Q: What does ωB97M-V//ωB97X-D3(BJ) give for the gas-phase unimolecular decomposition of the TiCl(NH<sub>3</sub>) cation to the TiCl cation and neutral NH<sub>3</sub> (remark: not checked against measurements)?
A: The reaction energy for dissociation at 0 K is 2.21 eV.

Q: What does ωB97M-V//ωB97X-D3(BJ) give for the gas-phase release of a singly charged fluorine cation from GeF<sub>2</sub>(OH)<sub>2</sub>⁺ to form GeF(OH)<sub>2</sub> (remark: not checked against measurements)?
A: The reaction energy for dissociation at 0 K is 10.80 eV.

Q: What does ωB97M-V//ωB97X-D3(BJ) give for the reaction YBr<sub>3</sub>⁺(g) → YBr<sub>2</sub>⁺(g) + Br(g) (remark: not checked against measurements)?
A: The reaction energy for dissociation at 0 K is 1.28 eV.

Task: estimate the ωB97M-V//ωB97X-D3(BJ) result for the gas-phase dissociation GeH2(tBu)⁺ → GeH2 + tBu⁺ (remark: not checked against measurements).
Answer: reaction energy for dissociation at 0 K 1.40 eV

Task: estimate the ωB97M-V//ωB97X-D3(BJ) result for anion dissociation (VO(OH)<sub>3</sub>⁻ → V(OH)<sub>3</sub> + O⁻, gas phase) (remark: not checked against measurements; unsure, as CCSD(T) disagrees).
Answer: reaction energy for dissociation at 0 K 5.90 eV

Task: estimate the ωB97M-V//ωB97X-D3(BJ) result for the gas-phase dissociation 2-C4F8⁺ → CF3CFCFCF2⁺ + F (parent molecule: (E)-octafluoro-2-butene) (remark: not checked against measurements).
Answer: reaction energy for dissociation at 0 K 2.51 eV

Q: What does ωB97M-V//ωB97X-D3(BJ) give for the gas-phase dissociation MoCl(PMe3)2⁺ → MoCl(PMe3) + PMe3⁺ (remark: not checked against measurements)?
A: The reaction energy for dissociation at 0 K is 3.57 eV.

Q: What does ωB97M-V//ωB97X-D3(BJ) give for the gas-phase dissociation Sn(nBu)Cl2⁺ → Sn(nBu)Cl⁺ + Cl (remark: not checked against measurements)?
A: The reaction energy for dissociation at 0 K is 3.23 eV.

Task: estimate the ωB97M-V//ωB97X-D3(BJ) result for the reaction RuClBr<sub>3</sub>⁺(g) → RuBr<sub>3</sub>⁺(g) + Cl(g) (remark: not checked against measurements; a ground state's spin is unsure).
Answer: reaction energy for dissociation at 0 K 2.38 eV

Q: What does ωB97M-V//ωB97X-D3(BJ) give for the gas-phase dissociation GaMeBr2⁻ → GaMeBr⁻ + Br (remark: not checked against measurements)?
A: The reaction energy for dissociation at 0 K is 2.96 eV.

Task: estimate the ωB97M-V//ωB97X-D3(BJ) result for the gas-phase dissociation LaH(NHMe)2⁺ (rearranged) → La(NHMe)2⁺ (rearranged) + H (remark: not checked against measurements).
Answer: reaction energy for dissociation at 0 K 1.56 eV

Task: estimate the ωB97M-V//ωB97X-D3(BJ) result for the gas-phase dissociation RhMe(CO)2⁻ → Rh(CO)2⁻ + CH3 (remark: not checked against measurements).
Answer: reaction energy for dissociation at 0 K 1.68 eV